| compound | symmetry | system | functional | remark | substitution energy E_sub [eV] |
|---|---|---|---|---|---|
| Ga2In2SSe3 | P3m1 | mercury at the gallium position (next to 1 Ga and 3 Se), sublattice concentration 1/8 | PBE+D3 | doubtful: it includes the strain energy of another functional's geometry | 1.3 |
| Sn2ZnPt | P-3m1 | palladium at the platinum position, sublattice concentration 1/9 | DFT (PBE) | - | 0.2 |
| ordered Ga0.5Al0.5Sb | R3m | germanium at the gallium position, sublattice concentration 1/7 | r2SCAN meta-GGA | doubtful: it includes the strain energy of another functional's geometry | 1.3 |
| Al2CuRu | P4/mmm | cadmium at the aluminum position, sublattice concentration 1/16 | PET-OMat-S (machine-learned potential) | - | 1.7 |
| ordered Ga0.6Al0.4As | Cm | silicon at the gallium position (site 1 of 3), sublattice concentration 1/9 | r2SCAN meta-GGA | doubtful | 1.7 |
| Cd4MgSe3Te2 | Cm | gallium at the cadmium position (site 4 of 4), sublattice concentration 1/12 | PET-MAD-S 1.6+D3(BJ) (machine-learned potential) | - | 0.7 |
| HfSnS2Se2 | P3m1 | N substituting for S (next to 3 Hf), 1 in 8 | SevenNet-0+D3(BJ) (machine-learned potential) | - | 1.2 |
| Cd2SSe | R-3m | As substituting for S, 1 in 7 | PBE+D3(BJ) | doubtful: it includes the strain energy of another functional's geometry | 2.0 |
| Hf2CN | P-3m1 | bismuth at the hafnium position, sublattice concentration 1/18 | DFT (PBEsol) | - | 7.0 |
| Au2P3 | C2/m | C substituting for P (3-fold site), 1 in 18 | BLYP | doubtful: it includes the strain energy of another functional's geometry | 1.8 |
| TiVC2 | P4/mmm | Sc substituting for Ti, 1 in 8 | DFT (PBEsol) | - | 1.2 |
| Mo2W2NbC5 | P3m1 | manganese at the tungsten position (site 2 of 2), sublattice concentration 1/8 | r2SCAN+rVV10 | doubtful: it includes the strain energy of another functional's geometry | 1.3 |
| Sn2S3Se | Ima2 | Sb substituting for Sn (next to 5 S and 1 Se), 1 in 8 | LAK | doubtful: it includes the strain energy of another functional's geometry | 1.2 |
| ordered NiGe0.5Si0.5 | P21/m | indium at the silicon position, sublattice concentration 1/8 | PET-OMat-S (machine-learned potential) | - | 1.1 |
| elpasolite Cs2LiYCl6 | Fm-3m | Rb substituting for Cs, 1 in 8 | MACE-MPA-0+D3(BJ) (machine-learned potential) | - | 0.2 |
| ordered Ge0.875Si0.125 | P3m1 | indium at the silicon position, sublattice concentration 1/4 | DFT (PBEsol) | doubtful | 0.6 |
| ordered Mg0.5Zn0.5O | R-3m | aluminum at the zinc position, sublattice concentration 1/7 | DFT (PBE) | doubtful: it includes the strain energy of another functional's geometry | -1.1 |
| Ti2HfN3 | P-3m1 | tin at the titanium position, sublattice concentration 1/8 | PET-OMat-S (machine-learned potential) | - | 6.6 |
| β-Y2Si2O7 | C2/m | aluminum at the silicon position, sublattice concentration 1/6 | DFT (PBE) | doubtful: it includes the strain energy of another functional's geometry | 2.4 |
| CsCl-type HgLi | Pm-3m | silver at the mercury position, sublattice concentration 1/16 | optB88-vdW | doubtful | 0.2 |
| NbSiC2 | P3m1 | Sc substituting for Nb (site 2 of 2), 1 in 8 | PET-OMat-S (machine-learned potential) | - | -0.5 |
| ordered Ta0.5Nb0.5C | Pmma | lead at the niobium position, sublattice concentration 1/8 | r2SCAN+SOC | doubtful: it includes the strain energy of another functional's geometry | 8.2 |
| WMoTe4 | P21/m | Sb substituting for W, 1 in 4 | DFT (PBE) | doubtful: it includes the strain energy of another functional's geometry | 1.6 |
| Co3MgO4 | P2/m | aluminum at the cobalt position (site 1 of 2), sublattice concentration 1/12 | DFT (PBEsol) | - | -4.4 |
| Sn2Si5 | R3m | antimony at the tin position (site 1 of 4), sublattice concentration 1/12 | DFT-LDA | - | 0.6 |
| Ga3CuLa | I4mm | cobalt at the copper position, sublattice concentration 1/5 | PET-OMat-S (machine-learned potential) | - | 0.1 |
| gamma-GaSe | - | bismuth at the selenium position (site 1 of 2), doped at 1 in 14, biaxially strained by +2% in the (0001) plane | MACE-MPA-0+D3(BJ) (machine-learned potential) | - | 1.8 |
| AlB5N6 | Cm | C substituting for N (site 3 of 6), 1 in 24 | SevenNet-l3i5 (machine-learned potential) | - | 2.9 |
| Se | P3121 | substitutional bromine, sublattice concentration 1/27 | PBEsol+D3(BJ) | doubtful: it includes the strain energy of another functional's geometry | 0.3 |
| In3Al3P2Sb4 | P3m1 | As substituting for P (next to 4 In), 1 in 6 | PBE+D3(BJ) | doubtful: it includes the strain energy of another functional's geometry | 0.0 |
| SnNi2LaSi | I4mm | gallium at the silicon position, sublattice concentration 1/5 | DFT (PBEsol) | doubtful: it includes the strain energy of another functional's geometry | 0.5 |
| demicheleite-(Br) (BiSBr) | Pnma | Pb substituting for Bi, 1 in 8 | DFT (PBEsol) | doubtful: it includes the strain energy of another functional's geometry | 0.7 |